- Na2H2Cl3F [Pm]: r²SCAN NaHF₂–NaHCl₂ mixing energy (Pnnm endmembers as reference) 24.50 meV atom⁻¹
- Na₄H₄Cl₅F₃ [Cm]: r²SCAN NaHF₂–NaHCl₂ mixing energy (Pnnm endmembers as reference) 23.79 meV atom⁻¹